DFT results

* MgZnO₂ (No. 166): WC (remark: doubtful: it includes the strain energy of another functional's geometry) total-energy difference E − E_C2/m 4.08 meV atom⁻¹
* CaIrO3-type Ga2O3 (Cmcm): r²SCAN (remark: doubtful: it includes the strain energy of another functional's geometry) total-energy difference E − E_C2/m 281.2 meV atom⁻¹
* L10 NiFe (P4/mmm): EAM (force field) total-energy difference E − E_C2/m -1.23 meV atom⁻¹
* HfZrO₄ (No. 65): GGA-PBEsol total-energy difference E − E_C2/m 8.69 meV atom⁻¹
* NbO2 (Fm-3m): AM05 (remark: doubtful: it includes the strain energy of another functional's geometry) total-energy difference E − E_C2/m 195.7 meV atom⁻¹
* AlTaO₄ (No. 109): GGA-PBE (remark: doubtful: it includes the strain energy of another functional's geometry) total-energy difference E − E_C2/m 50.68 meV atom⁻¹